Computed values

K3AlF6 [R-3] by PBEsol+D3(BJ) (remark: doubtful) → direction-averaged hole mass m$_h$ (harmonic mean) 6.223 m_0
MgRbSb [P4/nmm, tetragonal] by DFT (PBEsol) → direction-averaged hole mass m$_h$ (harmonic mean) 0.478 m_0, Hill shear modulus 13.92 GPa, Young's modulus (Voigt–Reuss–Hill average) 34.59 GPa, c$_{11}$ 52.37 GPa, c$_{12}$ 7.73 GPa
AcBa$_2$I$_2$LaO$_4$ [Cm, monoclinic] by r2SCAN meta-GGA → direction-averaged hole mass m$_h$ (harmonic mean) 2.678 m_0, total energy with respect to the Amm2 configuration with 53% unlike-atom pairs -4.456 meV atom⁻¹
BrC$_3$N [P2$_1$/m, monoclinic], under an applied pressure of 2 GPa by rev-vdW-DF2 (remark: doubtful) → direction-averaged hole mass m$_h$ (harmonic mean) 1.138 m_0